- hexagonal gallium nitride, Zn–Mn complex (Zn_Ga–Mn_Ga), charge +1, spin 1, about Cs symmetry, nucleus: Ga with 4 N at 1.90 to 2.04 Å, 3.22 Å from the atom with the most spin, mean of 2 alike: DD-PBE0 on HSE06 geometries e²qQ/h for ⁶⁹Ga 28.0 MHz, Voronoi spin population of the atom 0.008 electrons
- monoclinic gallium(III) oxide, C–Be complex (C_O–Be_Ga), charge 0, spin 1/2, on the Ga site with 4 O at a mean 1.84 Å and the O site with 3 Ga at a mean 1.87 Å, about C1 symmetry, nucleus: Ga with 4 O at 1.92 to 2.19 Å and 1 C at 1.99 Å, 1.99 Å from the atom with the most spin: PBEsol on HSE06 geometries (remark: this charge is never the stable one) e²qQ/h for ⁶⁹Ga -42.4 MHz, Voronoi spin population of the atom 0.007 electrons